First-principles data

Formula  Space group  Case  Functional  Remark  Result
FeAl₆Ge₂  P-62m  -  DFT (r2SCAN)  the magnetic order is undecided  net spin moment 0.00 Bohr magnetons per atom
In4Sb2S9  P21/m  -  a calculation of effective masses (r2SCAN on HSE06+D3's structure, without spin-orbit coupling)  -  electron effective mass for density of states calculations 1.10 m0; density of states effective mass of holes mdh 4.57 m0; average effective mass of holes 2.28 m0; smallest vertical gap to the next band up among states near the conduction band edge 0.04 eV; electron effective mass in the lightest direction 0.21 m0; r2SCAN electron effective mass along the heaviest direction 2.24 m0
CsYS4  P4/nbm  -  r2SCAN+rVV10  -  net spin moment 0.00 Bohr magnetons per atom
monoclinic LiYO2  P21/c  -  DFT (r2SCAN)  -  K0 112 GPa
Ni2Si3  P63/mmc  interstitial F  DFT (r2SCAN)  -  relaxation volume Ω_rel of an interstitial fluorine atom 16.0 Å³; Δμ_tot of the cell upon incorporation of a single F atom 0.00 Bohr magnetons
BaMo₃Te₃  P6₃/m  -  DFT (r2SCAN)  -  K0 51 GPa
SrMo₅O₈  P2₁/c  -  hybrid DFT (HSE06)  -  theoretical minimum direct band gap 0.72 eV; D_calc 7.16 g/cm^3
Cr3Rh5  Amm2  neutral Cr vacancy  DFT (r2SCAN)  -  total magnetic moment difference (cell with one vacancy minus perfect cell) 3.19 Bohr magnetons